Calculated properties

pristine Co(0001), ordered monolayer of the phosphonic acid C18H39O3P (R-PO(OH)2 → RPO3H* + ½ H2, R = octadecyl), grafting density 3.81 molecules/nm², 1 per simulation cell | rev-vdW-DF2 | number of gauche bonds in the tails 0 per cell | mean number of bonds to the surface 3 per molecule | mean bond length from the molecule's O to the surface's Co 2.12 Å
clean wz-ZnO(10-10) surface, ordered monolayer of the phosphonic acid C11H25O4P (R-PO(OH)2 → RPO3H* + H*, R = 11-hydroxyundecyl, H* on a surface anion), grafting density 2.98 molecules/nm², 1 per simulation cell | rev-vdW-DF2 | number of gauche bonds in the tails 0 per cell | mean number of bonds to the surface 2 per molecule | mean bond length from the molecule's O to the surface's Zn 1.97 Å